Calculated properties

We ran r2SCAN+rVV10 on the reaction In-O + H2O → In-OH + H-O of one molecule with one In-O bond in amorphous-phase InGaZnO4 (at one 2.1 Å bond picked for a low product, with the attacked In bonded to 5 O, and the leaving O to 2 In and 2 Zn at angles of 101°, 119° and 128° to the bond, in the product) (remark: a learned potential made the glass; other bonds change too; the molecule falls apart with no barrier; the attacked bond doesn't fully break) and found that its In(attacked)–O(leaving) distance is 2.20 angstrom, its r(In_attacked–O_molecule) is 2.22 angstrom, its O–H distance (O from the molecule, H the transferred atom) is 3.79 angstrom and its distance between the leaving O and the transferred H is 0.99 angstrom.